1. PbTe2 (I4/mcm), (100) surface, 10.3 Å film: HSE06 (remark: doubtful) EA 4.69 eV
2. SrAuAs (P6̄m2), (112̄0)-oriented surface, film thickness 4.4 Å: r²SCAN EA 2.92 eV
3. Sc₂Te₃ (R3̄), (112̄0)-oriented surface, film thickness 10.6 Å: HSEsol EA 4.74 eV
4. Rb₂AgTaS₄ (Fddd), (010)-oriented surface, film thickness 6.8 Å: LDA EA 2.35 eV
5. As4S3Te3 (Cm), sheet, 2 layers: r2SCAN+D3(BJ) (remark: doubtful) EA 5.86 eV
6. K₄CdBi₂ (R3̄m), (112̄0)-oriented surface, film thickness 9.1 Å: N12-SX EA 2.35 eV
7. CuC4N2H4Cl2 (C2/m), sheet, 1 layer: r2SCAN+D3(BJ) EA 4.62 eV
8. CdHgSSe (P3m1), (112̄0)-oriented surface, film thickness 4.2 Å: r²SCAN EA 3.87 eV
9. RbBeCl3 (Cmc21), (010) surface, 20.6 Å film: MS2 EA 1.23 eV
10. CoPSe (P2₁/c), (100)-oriented surface, film thickness 16.6 Å: HSE06 EA 4.35 eV
11. AgCuAl₂Se₄ (I4̄2m), (100)-oriented surface, film thickness 8.4 Å: PBEsol EA 4.92 eV
12. GaAlNP (Pmc2₁), (110)-oriented surface, film thickness 6.1 Å: r²SCAN EA 3.12 eV
13. SnPt2O6 (C2/m), sheet, 1 layer: r2SCAN+D3(BJ)-ATM EA 5.17 eV
14. AgC₄N₃ (Ima2), isolated sheet, 1-layer slab: rVV10 EA 2.60 eV
15. EuAl2Ge2 (P-3m1), (11-20) surface, 4.2 Å film: r²SCAN EA 3.65 eV
16. BaCuSeF (P4/nmm), (100)-oriented surface, film thickness 8.3 Å: HSE06 EA 1.61 eV
17. YMoN₃ (Ama2), (100)-oriented surface, film thickness 7.4 Å: HSE06 EA 2.25 eV
18. RbCl2 (I4/mmm), (100) surface, 6.7 Å film: r2SCAN+SOC EA 3.35 eV
19. Y₂O₂BrI (P4mm), isolated sheet, 1-layer slab: HSE12 (remark: doubtful) EA 2.17 eV
20. Cd₂STe (Pmn2₁), (100)-oriented surface, film thickness 10.9 Å: HSEsol EA 3.94 eV
21. GaAl₄N₅ (Immm), (001)-oriented surface, film thickness 14.4 Å: TASK EA 2.20 eV
22. Bi₂Sb₄Se₄Te₅ (Cm), isolated sheet, 1-layer slab: PBEsol+D3(BJ) (remark: doubtful) EA 4.42 eV
23. ScBiO3 (P21/c), (001) surface, 15.0 Å film: PBEsol EA 2.69 eV
24. Mg2Zn3SSe4 (Imm2), (100) surface, 8.0 Å film: GAM EA 3.54 eV
25. Cs₂PdS₂ (Immm), (010)-oriented surface, film thickness 18.4 Å: mTASK EA 2.06 eV
26. Pb₂SnS₂Te (P3̄m1), (101̄0)-oriented surface, film thickness 3.7 Å: PBEsol (remark: doubtful: the cell's symmetry or starting geometry may have kept it from a lower structure) EA 3.81 eV
27. LaCrS₃ (Pnma), (010)-oriented surface, film thickness 7.5 Å: r2SCAN+rVV10 EA 5.04 eV
28. TiCl2 (Fmm2), sheet, 4 layers: r²SCAN EA 3.35 eV
29. InGaAl₂P₄ (I4̄2m), (100)-oriented surface, film thickness 11.1 Å: optB88-vdW EA 4.25 eV
30. K5AuCl4 (C2/m), (100) surface, 12.9 Å film: HSE12s+SOC EA 0.94 eV
31. FrGaS₂ (C2/c), (001)-oriented surface, film thickness 10.9 Å: PBEsol EA 2.72 eV
32. ZnO (I4/m), (110)-oriented surface, film thickness 11.6 Å: HSE06 EA 3.72 eV; vs lab value: ZnO (P63mc): electron affinity = 4.5 eV